Calculated properties

trigonal Ga5AlN6 (space group P3m1, no. 156) was studied in GFN1-xTB (tight binding), where its atomic volume equals 13 Å³ per atom. trigonal Ti3Ta3C4Si2 (space group P3m1, no. 156) ((0001) biaxial strain, ε = +1.6%) was studied in r²SCAN, where its electronic density of states near the Fermi level (within about 0.4 eV) equals 0.355 states/eV per atom, its ΔE vs. the undeformed cell equals 7.196 meV/atom and its direction-averaged in-plane stress σ_ip (positive for tension) equals 5.622 GPa. Within PBE0@PBE, a 2D sheet of SnGeHf2O6 (in-plane ε_xx = ε_yy = +1.5%) is found to have a calculated direct band gap of 5.388 eV. Within GLLB-SC, kesterite MgCu2SnS4 (uniaxial [001] strain of +1.5%, laterally clamped) is found to have an electron band mass of 0.19 m_0. Within Stillinger-Weber (force field), CdHg5Te6 (space group P31m) (+2.25% shear strain between [1-100] and [0001]) (remark: doubtful: the cell may not be fully relaxed) is found to have a ΔE vs. the undeformed cell of 0.737 meV/atom. orthorhombic ScNbSn4 (space group F222, no. 22) ((010) biaxial strain, ε = +2%) was studied in GGA-PBE, where its atomic volume equals 23 Å³ per atom. Within r²SCAN, tetragonal Zn4Bi2S (space group P4/mmm, no. 123) is found to have an electronic density of states near the Fermi level (within about 0.2 eV) of 0.332 states/eV per atom. orthorhombic SnGeS2 (space group Pmc21, no. 26) was studied in MS2 (remark: doubtful: it includes the strain energy of another functional's geometry), where its formation energy from the elements equals -0.4 eV atom⁻¹. Within GGA-PBE, rhombohedral GdGaAl2O6 (space group R3, no. 146) is found to have a largest atomic spin magnetic moment of 6.772 Bohr magnetons. Pb2ZrTiO6 (space group P4/mmm) was studied in mBJ, where its directional harmonic mean hole mass ⟨1/m_h*⟩⁻¹ equals 0.549 m_0. Within r²SCAN, face-centered cubic titanium is found to have an incompressibility of 111 GPa. In the lab, Ti (α, P63/mmc) shows a bulk modulus of 108.4 GPa. tetragonal MnNi3Al2 (space group I4/mmm, no. 139) (I4/mmm-type order, 56% pairs of dissimilar atoms) was studied in GGA-PBEsol, where its net magnetic moment μ equals 0.7 μB per atom. orthorhombic zinc metatitanate (space group Pna21, no. 33) ((001) biaxial strain, ε = +1.5%) was studied in HSEsol, where its calculated direct band gap equals 4.429 eV. In the lab, unstrained ZnTiO3 (R-3) shows a band gap of 3.1 eV. Within BLYP, trigonal TiCrS2 (space group P-3m1, no. 164) is found to have an atomic volume of 17 Å³ per atom. Within LDA, rhombohedral TiAlO3 (space group R3c, no. 161) is found to have a formation energy from the elements of -3.2 eV atom⁻¹. trigonal LuTiSeO6 (space group P312, no. 149) was studied in GGA-PBE, where its atomic volume equals 12 Å³ per atom. tetragonal TaNbRu2 (space group P4/mmm, no. 123) was studied in GGA-PBEsol, where its electronic density of states near the Fermi level (within about 0.2 eV) equals 1.085 states/eV per atom, its Fermi velocity averaged over the Fermi surface equals 4.588 10⁵ m/s, its VRH shear modulus G equals 67.44 GPa, its modulus of elasticity (Hill average) equals 186.6 GPa, its elastic modulus C11 equals 356.6 GPa and its elastic modulus C12 equals 232.7 GPa. Within rigid-ion Morse (force field), monoclinic BaCaSn2O6 (space group Pm, no. 6) (remark: doubtful) is found to have a lowest ω_opt(Γ) (< 0 if imaginary) of 11.23 cm⁻¹. Within GGA-PBE, orthorhombic HfTaNbZrO8 (space group Cmm2, no. 35) (uniaxially strained by +1% along [100]) is found to have a ΔE vs. the undeformed cell of 1.274 meV/atom and a uniaxial stress (tension positive) of 3.515 GPa. Within GGA-PBEsol, layered LiTiO2 (space group R-3m) (-1.6% uniaxial strain along [1-100]) is found to have an a of 2.846 angstrom, a lattice constant c of 14.86 angstrom, a density ρ of 4.107 g/cc, a mean NN distance of 2.041 angstrom, a smallest first-neighbour distance of oxygen of 2.030 angstrom and a longest O–X distance (X = first-shell neighbor) of 2.105 angstrom. In the lab, unstrained LiTiO2 (Fm-3m) shows a density of 3.8 g/cm³ (powder, cubic, disordered Li and Ti). Within SevenNet-l3i5 (machine-learned potential), 3R-AgRhO2 is found to have an atomic volume of 13 Å³ per atom. Within HSE06+D3(BJ), orthorhombic Ti2Sn3O10 (space group Cmmm, no. 65) is found to have a calculated direct band gap of 3.315 eV. Within GGA-PBEsol, monoclinic titanium monoaluminide (space group P2/m, no. 10) is found to have a smallest first-neighbour distance of titanium of 2.733 angstrom and a longest Ti–X distance (X = first-shell neighbor) of 3.276 angstrom. monoclinic CaFe2Si4O12 (space group C2, no. 5) was studied in r²SCAN (remark: not the ground state), where its density ρ equals 3.516 g/cc, its mean NN distance equals 1.691 angstrom, its a equals 9.672 angstrom, its cell length b equals 8.825 angstrom, its lattice constant c equals 5.280 angstrom and its conventional unit-cell parameter β equals 107.1 °.